Simulation summary

| Crystal | Space group | Method | Remark | Net moment [μB per atom] |
|---|---|---|---|---|
| Pb$_{3}$ZrO$_{5}$ (lead zirconium oxide) | P2$_{1}$/c, no. 14 | r2SCAN+rVV10 | - | 0.0 |
| TiV$_{5}$GaSb (titanium vanadium gallium antimonide) | Pmm2, no. 25 | DFT (r2SCAN) | - | 0.0 |
| VRu$_{2}$O$_{4}$F$_{2}$ | Pbcn, no. 60 | r2SCAN+U | the magnetic order is undecided | 0.0 |
| Fe18O27·2H2O | C2 | r2SCAN+U+rVV10 | - | 0.0 |
| ZnSr$_{2}$GeS$_{5}$ | P4/nmm, no. 129 | DFT (r2SCAN) | - | 0.0 |
| Zr$_{3}$Nb$_{2}$Sn$_{2}$Si (zirconium niobium tin silicide) | I4/m, no. 87 | DFT (r2SCAN) | - | 0.0 |
| Ba$_{2}$Rh$_{5}$B$_{4}$ (barium rhodium boride) | Fmmm, no. 69 | DFT (r2SCAN) | - | 0.0 |
| Bi2O(SO4) | I41/a | r2SCAN+rVV10 | - | 0.0 |